Simulation summary

crystal & symmetry & functional & computed G0W0+SOC direct band gap [eV] & computed G0W0+SOC direct–fundamental gap difference [eV] \\
\hline
Ba2 H2 N1 Na1 & P$\bar{3}$m1 & G0W0@r2SCAN (with r2SCAN's spin-orbit coupling added) & 2.36 & 0.10 \\
Cl2 Hg1 Li2 O1 & Cmc2$_1$ & G0W0@r2SCAN (with r2SCAN's spin-orbit coupling added) & 5.78 & 0.12 \\
Sr2BiH & P4/nmm & G0W0@r2SCAN (with r2SCAN's spin-orbit coupling added) & 1.65 & 0.40 \\
Br1 Ca1 Cl1 & Pbca & G0W0@r2SCAN (with r2SCAN's spin-orbit coupling added) & 7.71 & 0.00 \\
La1 Li1 Te2 & R$\bar{3}$m & G0W0@r2SCAN (with r2SCAN's spin-orbit coupling added) & 2.80 & 1.15 \\
GdFeO3-type BaZrS$_3$ & - & G0W0@r2SCAN (with r2SCAN's spin-orbit coupling added) & 2.07 & 0.00 \\
As1 K1 Sn1 & P6$_3$mc & G0W0@r2SCAN (with r2SCAN's spin-orbit coupling added) & 1.38 & 0.00 \\
Ca2 N2 Zn1 & I4/mmm & G0W0@r2SCAN (with r2SCAN's spin-orbit coupling added) & 2.28 & 0.41 \\
Bi1 K1 S2 & C2/c & G0W0@r2SCAN (with r2SCAN's spin-orbit coupling added) & 2.15 & 0.00 \\
PbBrF & P4/nmm & G0W0@r2SCAN (with r2SCAN's spin-orbit coupling added) & 4.00 & 0.00 \\
CaBeAsI & P-3m1 & G0W0@r2SCAN (with r2SCAN's spin-orbit coupling added) & 3.02 & 0.76 \\
AuAlSe2 & R-3m & G0W0@r2SCAN (with r2SCAN's spin-orbit coupling added) & 2.74 & 0.53 \\
Ge1 H3 Rb1 & P2$_1$/m & G0W0@r2SCAN (with r2SCAN's spin-orbit coupling added) & 4.56 & 0.10 \\
Ca1 Hf1 O3 & R3c & G0W0@r2SCAN (with r2SCAN's spin-orbit coupling added) & 7.06 & 0.04 \\
NaCaI3 & R3c & G0W0@r2SCAN (with r2SCAN's spin-orbit coupling added) & 6.04 & 0.00 \\
vacancy-ordered double perovskite K$_2$PdCl$_6$ & - & G0W0@r2SCAN (with r2SCAN's spin-orbit coupling added) & 3.31 & 0.04 \\
Bi1 F6 Na1 Rb2 & Fm$\bar{3}$m & G0W0@r2SCAN (with r2SCAN's spin-orbit coupling added) & 7.70 & 0.13 \\
Hg1 O4 W1 & P2/c & G0W0@r2SCAN (with r2SCAN's spin-orbit coupling added) & 3.64 & 0.27 \\
Li2 S3 Si1 & Cmc2$_1$ & G0W0@r2SCAN (without spin-orbit coupling, for such light atoms) & 5.36 & 0.21 \\
BaZrO3 & Imma & G0W0@r2SCAN (with r2SCAN's spin-orbit coupling added) & 5.22 & 0.00 \\
RbCl3 & P4/mmm & G0W0@r2SCAN (with r2SCAN's spin-orbit coupling added) & 4.43 & 0.00 \\
SnBrF & P21 & G0W0@r2SCAN (with r2SCAN's spin-orbit coupling added) & 4.53 & 0.44 \\
Bi2 Rb2 Sn1 & Ibam & G0W0@r2SCAN (with r2SCAN's spin-orbit coupling added) & 0.66 & 0.00 \\
cubic ZrOS & - & G0W0@r2SCAN (with r2SCAN's spin-orbit coupling added) & 4.45 & 0.70 \\